Calculated properties

1. Co4MnAlGa2 (P4/mmm): PBEsol magnetic moment 0.54 μB/atom
2. Co3Fe2Ni2 (C2/m), (100) surface, 11.5 Å slab: PBEsol magnetic moment 1.66 μB/atom
3. Ni5Pd4 (I4/mmm): SOGGA magnetic moment 0.54 μB/atom
4. FH7O2V4 (P1): HSE06 magnetic moment 0.57 μB/atom
5. CuFePd3 (Cmcm), (001) surface, 3.9 Å slab: GAM magnetic moment 0.87 μB/atom
6. GeMgMn (P4/nmm), (100) surface, 7.7 Å slab: PBEsol magnetic moment 0.77 μB/atom
7. thortveitite-type As2Co2O7, (110) surface, 14.9 Å slab: HLE16 magnetic moment 0.55 μB/atom
8. GaMnNiRu (F-43m): HSE06 magnetic moment 1.12 μB/atom
9. Pt2Se8SnV (C2/m), freestanding sheet, 2 layers thick: r2SCAN+rVV10 magnetic moment 0.08 μB/atom
10. Ni2Pd (P-3m1), (10-10) surface, 9.0 Å slab: r2SCAN magnetic moment 0.66 μB/atom
11. As2CoO6 (P-31m), (10-11) surface, 9.1 Å slab: r2SCAN+rVV10 (remark: not the ground state) magnetic moment 0.33 μB/atom
12. CoFeSi (Pnma), (010) surface, 5.6 Å slab: PBEsol magnetic moment 1.02 μB/atom
13. Mg2CuF8 (C2/m): r2SCAN0 magnetic moment 0.09 μB/atom
14. S4V3 (C2/m), (010) surface, 7.9 Å slab: PBEsol (remark: not the ground state) magnetic moment 0.40 μB/atom
15. Cs2F2I4Ru (I4/mmm): PBEsol magnetic moment 0.22 μB/atom
16. Al5Co3Ni2 (P4/mmm), (101) surface, 11.1 Å slab: r2SCAN magnetic moment 0.20 μB/atom